1. disordered RuO2 layer on Ru(0001), with 3.8 OH per nm² (a model of ruthenium's native oxide), reaction C2H3O2* + H2O → AcOH + OH* at a full inhibitor layer of acetic acid (bound by AcOH + OH* → C2H3O2* + H2O; 3.8 per nm²), 1.57 nm² cell: r2SCAN+rVV10 (remark: its electronic state is in doubt; one patch of a glass that a learned potential made; other bonds change too) Bader charge of the reacting H atom at the transition state 0.65 e